Calculated properties

a-InGaZnO4 at a low density of 5.24 g/cm³, In atom (with a share of the trapped electrons; neighbours O at 2.11, 2.15 and 2.17 Å; nearest metal Ga at 2.61 Å; 3.44 Å from the defect) at an O vacancy holding one H (charge -1; as H on metal; the missing O was bonded to 2 Ga and 1 Zn; nearest metals Ga at 1.7 Å, Ga at 1.8 Å, Zn at 3.1 Å, Zn at 3.3 Å and In at 3.4 Å) / r2SCAN ΔSCF (remark: not checked against measurements; a learned potential made the glass; metals trap two of the electrons, and in HSE06 such forms are almost never as stable as charge +1; without the cell's charged background, about 0.2 eV higher per unit of positive charge) / In 3d chemical shift in binding energy, referenced to the average of all In sites in the defect-free film: -0.06 eV